{"formula": "GaN", "case": "Sc_Ga–Li_Ga complex, q = -1, S = 1/2, approximately C1 symmetry", "xc": "PBEsol on HSE06 geometries", "summed spin population Σρ(Ga) [electrons]": 0.00, "summed spin population Σρ(Li) [electrons]": 0.02, "summed spin population Σρ(N) [electrons]": 0.97, "summed spin population Σρ(Sc) [electrons]": 0.01}